## Cs2Zn3SnP4 [Cm]
r²SCAN+rVV10 results
calculated density: 4.69 g/cm^3
formation energy with respect to competing phases: 14 meV per atom
energy of cohesion: 2.86 eV atom⁻¹

## Sr3PbZr4(AsO4)8 [C2]
DFT-PBEsol results
average volume per atom: 15 A^3/atom